Simulation summary

compound, system, functional, remark, result
H-passivated Si(001)-(2×1), "reaction Si3H8(g) + H* → Si2H5* + SiH4(g) (exchange with a surface group; the molecule's Si atom gives one of its own H atoms to the leaving group, and takes the surface's) at a surface Ge atom next to Si, 2.36 nm² cell", transition-state theory on ωB97M-V//r2SCAN+rVV10 with a CCSD(T) cluster correction, not checked against measurements, "log10 of the rate constant of crossing the barrier in s⁻¹ (from the adsorbed state, 800 °C) 4.0; log10 of the rate constant of crossing the barrier in s⁻¹ (from the adsorbed state, 1000 °C) 5.4"
"dimerized Ge(100)-(2×1), θ(H) = 1 ML, one H on every dimer atom", "reaction Ge-H* + SiCl4 → Ge-SiCl3* + HCl (ligand exchange on a hydrogen-ended surface), 1.28 nm² cell", transition-state theory on rev-vdW-DF2//r2SCAN+rVV10, not checked against measurements, "log10 of the rate constant of crossing the barrier in s⁻¹ (from the adsorbed state, 300 °C) -0.3; log10 of the rate constant of crossing the barrier in s⁻¹ (from the adsorbed state, 400 °C) 1.7"